Computed values

compound	space group	case	functional	remark	result
Li3Ga2	R-3m	-	PET-OMAD-S (machine-learned potential)	-	formation energy -0.3 eV/atom
hexagonal AgCu2Sn	P-6m2, #187	(11-20) slab, film 4.1 angstroms in thickness	r2SCAN meta-GGA	-	average nearest-neighbour interatomic distance 2.499 Å; film thickness measured between the outermost atomic centers 2.324 Å; minimum interatomic distance 2.408 Å
tungsten(IV) sulfide (WS2)	-	neutral vacancy on the sulfur sublattice (V_S) in a sheet, 36 atoms per supercell	DFT (PBE)	-	E_vac − E_CBM 4.4 eV
orthorhombic GaAl2As3	Immm, #71	(001) slab, film 22.4 angstroms in thickness	DFT-LDA	doubtful: it includes the strain energy of another functional's geometry	surface energy γ 0.9 J/m²